{"compound": "Hf2AlN (hafnium aluminum nitride)", "space_group": "No. 166", "method": "r2SCAN meta-GGA", "electronic DOS at the Fermi energy [per eV per atom]": 0.33}
{"compound": "intermetallic ScPdPtIn", "space_group": "No. 216", "method": "r2SCAN meta-GGA", "electronic DOS at the Fermi energy [per eV per atom]": 0.45}